Computed values

Calculations on orthorhombic Ag2SiTe3 (space group Cmc2_1, orthorhombic) (evaluated at temperature T = 300 K) with r2SCAN+rVV10 yield a frequency at 50% cumulative lattice thermal conductivity for 100 nm grains of 23 cm⁻¹ and a frequency at 90% cumulative lattice thermal conductivity for 100 nm grains of 91 cm⁻¹.
With DFT (r2SCAN), we obtain for tetragonal Sc3C4 (space group P4/mnc, tetragonal) (evaluated at temperature T = 300 K) a frequency at 50% cumulative lattice thermal conductivity for 100 nm grains of 101 cm⁻¹ and a frequency at 90% cumulative lattice thermal conductivity for 100 nm grains of 216 cm⁻¹.
With DFT (r2SCAN), we obtain for triclinic PtSi3As2 (space group P1, triclinic) (evaluated at temperature T = 300 K) a frequency at 50% cumulative lattice thermal conductivity for 100 nm grains of 79 cm⁻¹ and a frequency at 90% cumulative lattice thermal conductivity for 100 nm grains of 128 cm⁻¹.
With r2SCAN+U, we obtain for monoclinic Sr2MnWO6 (space group P2_1/c, monoclinic) (evaluated at temperature T = 600 K) a frequency at 50% cumulative lattice thermal conductivity for 100 nm grains of 61 cm⁻¹ and a frequency at 90% cumulative lattice thermal conductivity for 100 nm grains of 355 cm⁻¹.
Calculations on orthorhombic Sr2BiGaS5 (space group Cmc2_1, orthorhombic) (evaluated at temperature T = 300 K) with r2SCAN+rVV10 yield a frequency at 50% cumulative lattice thermal conductivity for 100 nm grains of 47 cm⁻¹ and a frequency at 90% cumulative lattice thermal conductivity for 100 nm grains of 147 cm⁻¹.
Calculations on rhombohedral NiGeF6 (space group R-3, rhombohedral) (evaluated at temperature T = 300 K) with r2SCAN+U yield a frequency at 50% cumulative lattice thermal conductivity for 100 nm grains of 80 cm⁻¹ and a frequency at 90% cumulative lattice thermal conductivity for 100 nm grains of 192 cm⁻¹.
Calculations on MnV(PO4)2F2 (space group P-1) (at 600 K) with r2SCAN+U yield a frequency at 50% cumulative lattice thermal conductivity for 100 nm grains of 93 cm⁻¹ and a frequency at 90% cumulative lattice thermal conductivity for 100 nm grains of 435 cm⁻¹.
With DFT (r2SCAN), we obtain for triclinic SrBiVO5 (space group P-1, triclinic) (evaluated at temperature T = 300 K) a frequency at 50% cumulative lattice thermal conductivity for 100 nm grains of 46 cm⁻¹ and a frequency at 90% cumulative lattice thermal conductivity for 100 nm grains of 316 cm⁻¹.
Calculations on tetragonal ordered Mg2Ge0.5Si0.5 (space group P4/mmm, tetragonal) (evaluated at temperature T = 300 K) with DFT (r2SCAN) yield a frequency at 50% cumulative lattice thermal conductivity for 100 nm grains of 119 cm⁻¹ and a frequency at 90% cumulative lattice thermal conductivity for 100 nm grains of 228 cm⁻¹.
Calculations on rhombohedral ScP2S6 (space group R3, rhombohedral) (evaluated at temperature T = 300 K) with r2SCAN+rVV10 yield a frequency at 50% cumulative lattice thermal conductivity for 100 nm grains of 50 cm⁻¹ and a frequency at 90% cumulative lattice thermal conductivity for 100 nm grains of 108 cm⁻¹.
With r2SCAN+rVV10, we obtain for monoclinic InS (space group C2/m, monoclinic) (evaluated at temperature T = 600 K) a frequency at 50% cumulative lattice thermal conductivity for 100 nm grains of 56 cm⁻¹ and a frequency at 90% cumulative lattice thermal conductivity for 100 nm grains of 114 cm⁻¹.
Calculations on ZnIr2Se4 (space group Fd-3m) (at 600 K) with DFT (r2SCAN) yield a frequency at 50% cumulative lattice thermal conductivity for 100 nm grains of 56 cm⁻¹ and a frequency at 90% cumulative lattice thermal conductivity for 100 nm grains of 141 cm⁻¹.
With DFT (r2SCAN), we obtain for Tb3NS3 (space group Pnma) (at 300 K) a frequency at 50% cumulative lattice thermal conductivity for 100 nm grains of 58 cm⁻¹ and a frequency at 90% cumulative lattice thermal conductivity for 100 nm grains of 203 cm⁻¹.
With r2SCAN+rVV10, we obtain for trigonal Mn3Si2Te6 (space group P-31c, trigonal) (evaluated at temperature T = 600 K) a frequency at 50% cumulative lattice thermal conductivity for 100 nm grains of 37 cm⁻¹ and a frequency at 90% cumulative lattice thermal conductivity for 100 nm grains of 83 cm⁻¹.
Calculations on orthorhombic BaB4Se7 (space group Pmn2_1, orthorhombic) (evaluated at temperature T = 600 K) with DFT (r2SCAN) yield a frequency at 50% cumulative lattice thermal conductivity for 100 nm grains of 70 cm⁻¹ and a frequency at 90% cumulative lattice thermal conductivity for 100 nm grains of 194 cm⁻¹.
With DFT (r2SCAN), we obtain for tetragonal ZnGa2Se4 (space group P-42m, tetragonal) (evaluated at temperature T = 300 K) a frequency at 50% cumulative lattice thermal conductivity for 100 nm grains of 57 cm⁻¹ and a frequency at 90% cumulative lattice thermal conductivity for 100 nm grains of 120 cm⁻¹.